Calculated properties

With r²SCAN, we obtain for TiNiP$_2$ (space group P4/nmm) a principal EFG component V$_{zz}$ at the Ti site of -0.78 ×10²¹ V/m², a quadrupole asymmetry parameter for titanium of 0.00, a magnitude of the Ti quadrupole coupling constant of 4.64 MHz, a maximum titanium nuclear quadrupole resonance (NQR) frequency of 0.995 MHz, a principal EFG component V$_{zz}$ at the Ni site of 3.29 ×10²¹ V/m² and a quadrupole asymmetry parameter for nickel of 0.00.
With r2SCAN+U, we obtain for Rb$_4$CuHg$_3$F$_{12}$ (space group I4/mmm) a principal EFG component V$_{zz}$ at the Rb site of -2.11 ×10²¹ V/m², a quadrupole asymmetry parameter for rubidium of 0.04, a magnitude of the Rb quadrupole coupling constant of 6.83 MHz, a maximum rubidium nuclear quadrupole resonance (NQR) frequency of 3.41 MHz, a principal EFG component V$_{zz}$ at the Cu site of -22.9 ×10²¹ V/m² and a quadrupole asymmetry parameter for copper of 0.00.
With r²SCAN, we obtain for YF3 (space group P-3c1) a principal EFG component V$_{zz}$ at the Y site of -3.41 ×10²¹ V/m² and a quadrupole asymmetry parameter for yttrium of 0.88.
With r2SCAN+rVV10, we obtain for La$_8$GeP$_3$Te$_4$ (space group R-3m) a principal EFG component V$_{zz}$ at the Ge site of 1.06 ×10²¹ V/m², a quadrupole asymmetry parameter for germanium of 0.00, a magnitude of the Ge quadrupole coupling constant of 5.02 MHz, a maximum germanium nuclear quadrupole resonance (NQR) frequency of 0.836 MHz, a principal EFG component V$_{zz}$ at the P site of 0.44 ×10²¹ V/m² and a quadrupole asymmetry parameter for phosphorus of 0.89.
Calculations on LiTlTc$_2$O$_8$ (space group C2/m) with r²SCAN yield a principal EFG component V$_{zz}$ at the Tc site of 1.37 ×10²¹ V/m², a quadrupole asymmetry parameter for technetium of 0.40, a magnitude of the Tc quadrupole coupling constant of 4.26 MHz and a maximum technetium nuclear quadrupole resonance (NQR) frequency of 0.701 MHz.
Calculations on Ag$_3$SbI$_2$Cl$_6$ (space group C2/m) with r2SCAN+rVV10 yield a principal EFG component V$_{zz}$ at the Sb site of 1.08 ×10²¹ V/m², a quadrupole asymmetry parameter for antimony of 0.46, a magnitude of the Sb quadrupole coupling constant of 14.2 MHz, a maximum antimony nuclear quadrupole resonance (NQR) frequency of 4.11 MHz, a principal EFG component V$_{zz}$ at the I site of 28.2 ×10²¹ V/m² and a quadrupole asymmetry parameter for iodine of 0.65.
Calculations on CoIr$_2$ (space group Pnma) with r²SCAN yield a principal EFG component V$_{zz}$ at the Co site of -2.37 ×10²¹ V/m², a quadrupole asymmetry parameter for cobalt of 0.73, a magnitude of the Co quadrupole coupling constant of 24.1 MHz and a maximum cobalt nuclear quadrupole resonance (NQR) frequency of 4.87 MHz.
With r2SCAN+rVV10, we obtain for CaPb$_3$S$_4$ (space group Cmmm) a principal EFG component V$_{zz}$ at the Ca site of 0.21 ×10²¹ V/m², a quadrupole asymmetry parameter for calcium of 0.60, a magnitude of the Ca quadrupole coupling constant of 0.212 MHz and a maximum calcium nuclear quadrupole resonance (NQR) frequency of 0.044 MHz.